First-principles data

We ran RPBE//rev-vdW-DF2 on AlH3(N(CH3)3)* → AlH3* + N(CH3)3* on the Mo(110) surface (remark: the barrier may be too low, as DFT didn't follow the whole path; it probably has a faster way to split) and found that its reaction barrier measured from the adsorbed reactant is 1.48 eV and its transition-state energy relative to the gas-phase reactant is -1.11 eV.